Simulation summary

- cubic V$_3$Cr$_3$Al$_2$ (Ia-3d, No. 230): DFT (r2SCAN) G 80 GPa, Young's modulus of elasticity 190 GPa
- IrVO4 (C2/m): r2SCAN+U G 54 GPa, Young's modulus of elasticity 149 GPa